| compound | system | functional | remark | transition level above valence band of In0.5Ga0.5As (+1/0) [eV] |
|---|---|---|---|---|
| regular As-As bond with added NH near the interface of Al2O3 on As-terminated In0.5Ga0.5As(001) | 1.2 Å deep in In0.5Ga0.5As, interface 1, top As-terminated In0.5Ga0.5As(001)/Al2O3 interface | HISS | one site in one model; a lower structure may be missing; includes a wider rearrangement of the stack; the same calculation in HSE06 missed its lab check | 0.15 |
| V_PF complex close to the In0.5Ga0.5As(pseudomorphic)/InP(001) interface | 2.3 angstroms inside the InP from interface 1 | hybrid DFT (HSE06) | one site in one model; one charge is only metastable; includes a wider rearrangement of the stack; this method missed its lab check | -0.02 |